First-principles data

Compound  System  Functional  Remark  Result
Cu2O(100) model of the Cu native oxide, with 5.6 bridging OH sites per nm²  reaction O-H* + Ru(tmm)(CO)3 → O-Ru(CO)3(tmm·H)* (Ru(tmm)(CO)3 = tricarbonyl(trimethylenemethane)ruthenium) at a full inhibitor layer of (dimethylamino)trimethylsilane (bound by SiMe3(NMe2) + H* → SiC3H9* + C2H7N; 2.8 per nm²), less one molecule per cell,, supercell area 1.43 nm², p_gas = 10 Pa  transition-state theory on optB88-vdW//r²SCAN+rVV10  not checked against measurements; with estimated vibrations  Arrhenius activation energy of the reaction from the adsorbed state (250 °C) 1.31 eV; log10 of the rate constant of the reaction from the adsorbed state in s⁻¹ (250 °C) 0.3; log10 of the reverse rate constant in s⁻¹ (250 °C) 7.8; log10 of the forward rate per site in s⁻¹, ignoring the reverse reaction (250 °C) -5.6
bare Ru(0001) surface  reaction Ru(chd)(CO)3 → Ru(chd)(CO)2* + CO* (Ru(chd)(CO)3 = tricarbonyl(1,3-cyclohexadiene)ruthenium) at a full inhibitor layer of aniline (bound by aniline → C6H6N* + ½ H2; 1.9 per nm²), less one molecule per cell,, supercell area 1.57 nm², p_gas = 10 Pa  transition-state theory on optB88-vdW//r²SCAN+rVV10  not checked against measurements; with estimated vibrations  Arrhenius activation energy of the reaction from the adsorbed state (250 °C) 0.09 eV; log10 of the rate constant of the reaction from the adsorbed state in s⁻¹ (250 °C) 12.2; log10 of the reverse rate constant in s⁻¹ (250 °C) 6.8; log10 of the reaction probability per collision (250 °C) 0.0